Na adatom on freestanding monolayer 1T-SnS2 was studied in DFT-HSE06 (remark: such sites, shapes and spins missed their lab check), where its Na height above the top atomic layer in charge state -1 equals 1.55 angstrom and its Bader charge of the Na atom in charge state -1 equals 0.88 e.
Within vdW-DF2, SiMe4 adsorbed on bare Ti(0001) (coverage 0.84 per nm², intact) (remark: the same calculation in r2SCAN+rVV10 missed its lab check) is found to have a ΔE_ads (negative means binding) of -0.33 eV.
Within LAK on r2SCAN geometries, the metal with the most spin at an O vacancy holding one H (charge 0; with one electron trapped on metals) in amorphous multicomponent oxide with In, Ga and Zn cations in a mole ratio of 3:2:1 (remark: not checked against measurements; a learned potential made the glass; the isotropic part lacks core polarization; such forms are almost never the stable ones; most sites may ionize in a larger cell) is found to have an isotropic ¹¹⁵In hyperfine coupling (mean over 4 sites where that is In) of 3695 MHz, a ¹¹⁵In isotropic hyperfine constant A_iso (lowest of the 4 sites at which that atom is In) of 2139 MHz, an isotropic part of the ¹¹⁵In hyperfine tensor (highest across 4 sites where the atom concerned is In) of 5305 MHz and a scatter (1σ) of the isotropic ¹¹⁵In hyperfine coupling (over 4 sites where that is In) of 1564 MHz.
Re segregant at the N-terminated Mo(110)/TiN(111) coincidence interface (one solute atom per 0.98 nm², matched at 14:13 surface cells, rotated by 0.8°, TiN strained by 0.2% and -2.7%) was studied in DFT-r2SCAN (remark: not checked against measurements; an idealized interface, with no sites tried inside the TiN), where its E_seg,min (from a bulk Mo substitutional site, negative if bound) equals -0.23 eV.
the gas-phase dissociation ZnH(SMe) → ZnH + SMe was studied in PBE0-D3(BJ)//ωB97X-D3(BJ) (remark: not checked against measurements), where its dissociation energy at 0 K equals 3.26 eV.
Within RPBE + dilute-defect thermodynamics, Ni on Al's site in Ni2Al3 (space group P-3m1) (site of multiplicity 2 and symmetry 3m.) (remark: not checked against measurements) is found to have an E_f^eff (300 °C, stoichiometric) of 2.28 eV, an effective formation energy at 300 °C with 0.2 at.% excess Al of 2.80 eV and an effective formation energy at 300 °C with 0.2 at.% excess Ni of 1.41 eV.
A hydrogen–hydrogen defect pair (H_{i}–H_{i}) in sapphire (Al2O3) (in its lowest form at each charge) was studied in DFT-HSE06 (remark: not checked against measurements), where its E(2+/0) - E_VBM equals 4.11 eV, its d(E_T − E_V)/dp, +2/0 level equals -11 meV/GPa and its d[E_C − ε(+2/0)]/dP equals 62 meV/GPa.
the gas-phase reaction TeCl(OtBu) → TeCl + OtBu was studied in ωB97M(2)//PBE0-D3(BJ) (remark: not checked against measurements; spin-orbit coupling is treated only roughly), where its enthalpy of bond dissociation at 298 K equals 235.8 kJ mol⁻¹.
Within HISS, V_O defect in amorphous In-Ga oxide, In/Ga = 1/2 (180-atom sample no. 3, Fermi level at the conduction band minimum, against ½O2) (remark: a learned potential made the glass; not checked against measurements; the highest saddle's energy is only estimated) is found to have a sum of the lowest formation energy and the long-range migration barrier, charge +2 of 4.65 eV.
Within r2SCAN+rVV10, wurtzite AlN alloyed with Be and Zr at 16.7% and 16.7% of the cation sites, respectively (stress-free, one quasi-random Al32Be8Zr8N48 cell) is found to have an average volume per cation of 21.39 Å^3, an axial ratio c/a of 1.548 and an average internal structural parameter u of 0.3907.
Within ωB97M-V//ωB97X-D3(BJ), dissociative electron capture by gaseous SiClBrI to give SiClI + Br⁻ (remark: not checked against measurements) is found to have a 0 K thermochemical threshold energy of -1.19 eV.
Within PBEsol + defect scattering theory, a copper-for-aluminum substitution (CuAl) in Al3Ru2 (space group No. 139) (the 2a Al site) (remark: not checked against measurements) is found to have a Tr(Δρ_0)/(3c) (c → 0) of 28.3 μΩ cm per at.%.